Computed values

compound & case & functional & remark & energy relative to the polar phase [meV per 10-atom cell] \\
\hline
CuLaP2S6 (monolayer, CuInP2S6-type) & with the ferroelectric distortion removed, cell fully relaxed & r²SCAN+rVV10 & not checked against measurements & 264.09 \\